[ωB97X-D3(BJ)] gaseous IrH(acac)(OH), acac: acetylacetonate: dipole moment = 3.89 D
[ωB97X-D3(BJ)] gaseous CHF2CHF⁺, singlet, cation of: 1,2,2-trifluoroethyl radical: least positive Hirshfeld charge on one F atom = -0.02 e, most positive Hirshfeld charge on one F atom = 0.17 e, least positive Hirshfeld charge on one CH group = 0.31 e, most positive Hirshfeld charge on one CH group = 0.56 e
[RPBE] Cu/Co(0001) (single adatom, 3% biaxial compression) (remark: the same calculation in r2SCAN+rVV10 missed its lab check on metal adatoms): adsorption energy from the free atom (negative if bound) = -2.491 eV
[r2SCAN+rVV10] mono-H-terminated Si(100)-(2×1) (one H bonded to each dimer atom), etch step (*Si)2(*SiH)SiH + HCl(g) → (*Si)(*SiH)SiHCl + *SiH (HCl breaking the Si-Si back bond), lateral cell area of 1.18 nm²: zero-point correction to the adsorption energy before reaction = 0.03 eV, zero-point correction to the reaction energy (from the separated reactants to the product) = 0.07 eV
[ωB97M-V/SMD//B3LYP-D4 with no outer waters] ligand substitution [Cr(H2O)6]³⁺ + HPO4²⁻ → [Cr(HPO4)(H2O)5]⁺ + H2O in water, ligand, in any protonation state: phosphate (remark: this method missed its lab check; the method's mean absolute error on like measurements is 8.1 log units): log10 of the binding constant at 25 °C = 25.4, standard Gibbs energy of reaction at 25 °C = -145.3 kJ/mol
[r2SCAN+rVV10//rev-vdW-DF2] CHCH(O)CHC adsorbed on Ir(111) (remark: the same calculation in rev-vdW-DF2 missed its lab check): formation energy (against CH4(g), H2O(g) and H2(g)) = 5.11 eV
[ωB97M(2)//PBE0-D3(BJ)] gas-phase reaction GeMe3(NEtMe) → GeHMe3 + MeN=CHMe (remark: not checked against measurements): reaction enthalpy at 298 K = 84.4 kJ/mol
[CCSD(T)//ωB97X-D3(BJ)] dissociative ionization of gaseous Si(CF3)F by electron impact to give SiF + CF3⁺ + 2 e⁻ (remark: not checked against measurements): thermochemical threshold energy at 0 K = 12.07 eV